r²SCAN+rVV10 run on hydroxylated α-Al2O3(0001) (15.3 bridging OH/nm²), band of the bend of OH bonded to two Al (the 2nd highest in wavenumber of 3 such; 2 modes per cell) at the reacting site before the step O-H* + SiCl4 → O-SiCl3* + HCl, simulation cell of 1.4 nm² (remark: such values missed their lab check in r2SCAN+rVV10; less sure, as it couples to atoms that were held) finished: harmonic vibrational frequency (intensity-weighted average) = 807 cm⁻¹, harmonic wavenumber after deuteration (H → D) = 637 cm⁻¹
r²SCAN+rVV10 run on amorphous Si3N4 with 4.3×10¹⁴ cm⁻² NH2 and 4.3×10¹⁴ cm⁻² NH, reaction Mo(CO)6 → Mo(CO)5* + CO at a full inhibitor layer of 2,2,6,6-tetramethyl-3,5-heptanedione (enol) (bound by Hthd + NH2* → C11H19O2* + NH3; 1.7 per nm²), less one molecule per cell,, supercell area of 1.16 nm² (remark: one patch of a glass that a learned potential made; the reference layer relaxed to a lower form; the slab has a lower form) finished: Bader net atomic charge of the reacting N at the saddle point = -1.56 e, Bader net atomic charge of the reacting Mo at the saddle point = 1.43 e, Bader net atomic charge of the reacting C at the saddle point = 1.13 e
PBE0-D3(BJ) run on gas-phase reaction WHF3 → WF2 + HF (remark: not checked against measurements; spin-orbit coupling is treated only roughly; a ground state's spin is unsure) finished: ΔH_rxn at 298 K = 260.1 kJ/mol, ΔS of reaction at T = 298 K and p = 1 bar = 106 J/(mol K)
HSE06 run on SiO2/Si3N4 interface, Si atom (bonded to 4 N at 1.73 to 1.74 Å; 2.6 Å into the amorphous Si3N4 from the interface) in a stack (remark: one small model of the interface) finished: Si IAO charge (ground state) = 1.49 e
r²SCAN+rVV10 run on α-cristobalite SiO2(101) with 4.9 F atoms per nm², top Si atom (originally bonded to 3 O and 1 F) carrying 1 Me2amd (the surface has 1 F fewer; Me2amd = N,N'-dimethylacetamidinate), cell area 1.63 nm² finished: Bader charge of the Si atom = 3.32 e, combined Bader charge of the ligands = -0.74 e, outward displacement of the Si atom = 0.13 Å, shortest bond distance from the Si atom to the surface = 1.62 Å, residual coordination number of the Si atom to the surface = 3
HSE06 run on amorphous InGaZnO4 (cooled at 270 K/ps), O vacancy (charge +1; the missing O was bonded to 1 In, 1 Ga and 2 Zn; nearest metals Ga at 1.8 Å, In at 2.1 Å, Zn at 2.3 Å, Zn at 2.5 Å and In at 3.6 Å) (remark: not checked against measurements; a learned potential made the glass) finished: relative energy referenced to the average of the two adjacent charge states (if positive, not stable at any Fermi level) = 0.33 eV
RPBE//rev-vdW-DF2 run on SiF* → F* + Si* on the Si-terminated (10-12) surface of TaSi2 (remark: the surface itself rearranges; the barrier may be too low, as DFT didn't follow the whole path; a much lower path may exist) finished: barrier height from the adsorbed reactant to the transition state = 1.34 eV
r2SCAN run on (20-27)/(20-27) symmetric tilt interface with common [1-210] axis between two grains of hcp Ru (remark: a lower structure may exist) finished: radius of the largest empty sphere, measured to the nearest atom center = 2.12 Å